First-principles data

Al16Hf7SiO40 [Pmm2] by r2SCAN0 -> density 5.67 g/cc, energy relative to the most stable decomposition products 117 meV/atom
NaHf2RuBi2 [P4/mmm] by r2SCAN -> density 10.84 g/cc, energy relative to the most stable decomposition products 123 meV/atom, cohesive energy 4.49 eV atom⁻¹, density of states at the Fermi energy 0.51 per eV per atom
Na3LiSi3B9 [R-3m] by r2SCAN+rVV10 -> density 2.12 g/cc, energy relative to the most stable decomposition products 27 meV/atom, cohesive energy 4.89 eV atom⁻¹
CsRh6Al4As2 [P4/mmm] by r2SCAN -> density 7.36 g/cc, energy relative to the most stable decomposition products 82 meV/atom, cohesive energy 5.03 eV atom⁻¹, density of states at the Fermi energy 0.35 per eV per atom
Sr3Ca(O2)4 [P4/mmm] by r2SCAN -> density 4.43 g/cc, energy relative to the most stable decomposition products 42 meV/atom, cohesive energy 4.56 eV atom⁻¹
Mg5SeS4 [R-3m] by r2SCAN+rVV10 -> density 3.02 g/cc, energy relative to the most stable decomposition products 37 meV/atom, cohesive energy 4.03 eV atom⁻¹
La2HgO2 [I4/mmm] by r2SCAN -> density 7.60 g/cc, energy relative to the most stable decomposition products -15 meV/atom, cohesive energy 5.47 eV atom⁻¹, density of states at the Fermi energy 0.59 per eV per atom
ScSb5O14 [P-1] by r2SCAN -> density 6.28 g/cc, energy relative to the most stable decomposition products -1 meV/atom, cohesive energy 4.58 eV atom⁻¹
LiTl11Pa4F32 [Amm2] by PBE0 -> density 6.85 g/cc, energy relative to the most stable decomposition products 12 meV/atom
Ho2SeS2 [C2/c] by r2SCAN+rVV10 -> density 6.13 g/cc, energy relative to the most stable decomposition products 36 meV/atom
Ga3Mo6N4 [P-6m2] by r2SCAN -> density 8.79 g/cc, energy relative to the most stable decomposition products 115 meV/atom, cohesive energy 5.05 eV atom⁻¹, density of states at the Fermi energy 0.61 per eV per atom
Lu7InCr12O48 [C2] by r2SCAN -> density 5.01 g/cc, energy relative to the most stable decomposition products 17 meV/atom, cohesive energy 5.45 eV atom⁻¹
BeB2 [Cmcm] by r2SCAN -> density 2.21 g/cc, energy relative to the most stable decomposition products -37 meV/atom, cohesive energy 5.50 eV atom⁻¹, density of states at the Fermi energy 0.08 per eV per atom [observed: BeB2 (hexagonal, P6/mmm): density 2.42 g/cm³ (theoretical density)]
Cu2W4O13 [P1] by r2SCAN -> density 7.23 g/cc, energy relative to the most stable decomposition products 38 meV/atom, cohesive energy 6.02 eV atom⁻¹
Nb2O5 [I-4] by r2SCAN -> density 4.58 g/cc, energy relative to the most stable decomposition products 6 meV/atom, cohesive energy 6.75 eV atom⁻¹ [observed: Nb2O5 (phase not stated): density 4.47 g/cm³, cohesive energy 6.79 eV per atom]
SrMgTe2 [P3m1] by r2SCAN+rVV10 -> density 4.23 g/cc, cohesive energy 3.59 eV atom⁻¹
Ni3As5 [Cmc2_1] by r2SCAN -> density 7.23 g/cc, energy relative to the most stable decomposition products 13 meV/atom, cohesive energy 3.81 eV atom⁻¹, density of states at the Fermi energy 0.33 per eV per atom
LiNb6N3S6 [P-31m] by r2SCAN -> density 5.19 g/cc, energy relative to the most stable decomposition products 104 meV/atom, cohesive energy 5.78 eV atom⁻¹, density of states at the Fermi energy 0.28 per eV per atom
KMg3Ti2Sb3O15 [P-3] by r2SCAN+rVV10 -> density 4.84 g/cc, energy relative to the most stable decomposition products 47 meV/atom, cohesive energy 5.25 eV atom⁻¹
Sc3Zr2CN4 [R-3m] by r2SCAN -> density 5.39 g/cc, energy relative to the most stable decomposition products 12 meV/atom, cohesive energy 6.95 eV atom⁻¹, density of states at the Fermi energy 0.12 per eV per atom
Ho6Ni13Ga3 [P-3m1] by r2SCAN -> density 10.04 g/cc, energy relative to the most stable decomposition products 47 meV/atom, density of states at the Fermi energy 0.69 per eV per atom
CdSeS [Pca21] by r2SCAN -> density 5.37 g/cc, energy relative to the most stable decomposition products 76 meV/atom, cohesive energy 2.64 eV atom⁻¹
CdZnTe2 [I-42d] by r2SCAN -> density 5.64 g/cc, energy relative to the most stable decomposition products 4 meV/atom, cohesive energy 2.33 eV atom⁻¹
Nd2Ru5B4 [Fmmm] by r2SCAN -> density 8.97 g/cc, energy relative to the most stable decomposition products 32 meV/atom, density of states at the Fermi energy 0.60 per eV per atom
Ca2AsI [R-3m] by r2SCAN+rVV10 -> density 3.85 g/cc, energy relative to the most stable decomposition products -42 meV/atom, cohesive energy 3.89 eV atom⁻¹
KPb14RuO16 [P4mm] by r2SCAN+rVV10 -> density 8.65 g/cc, energy relative to the most stable decomposition products 46 meV/atom, cohesive energy 4.23 eV atom⁻¹
Fe8TiO14 [R3] by r2SCAN+U -> density 5.03 g/cc, energy relative to the most stable decomposition products 30 meV/atom
Fe8Sb2O15 [R32] by r2SCAN+U -> density 4.95 g/cc, energy relative to the most stable decomposition products 24 meV/atom
Ga3SbAs2 [Cmc2_1] by r2SCAN -> density 5.38 g/cc, energy relative to the most stable decomposition products 40 meV/atom, cohesive energy 3.13 eV atom⁻¹
B2 TaMo by r2SCAN -> density 13.83 g/cc, energy relative to the most stable decomposition products -8 meV/atom, cohesive energy 6.99 eV atom⁻¹, density of states at the Fermi energy 0.57 per eV per atom
LiLa12Sn2VO24 [R3] by r2SCAN -> density 5.72 g/cc, cohesive energy 6.43 eV atom⁻¹
GeSeS [P2_1/c] by r2SCAN+rVV10 -> density 3.90 g/cc, energy relative to the most stable decomposition products 17 meV/atom, cohesive energy 3.61 eV atom⁻¹ [observed: GeSeS (β): density 3.6 g/cm³ (phase obtained by shock compression)]